Calculated properties

Cs2CmBr6 (P-3m1) / r2SCAN+rVV10 / E_form: -1.81 eV/atom
TlAg2InBr6 (R3) / r2SCAN+rVV10 / E_form: -0.73 eV/atom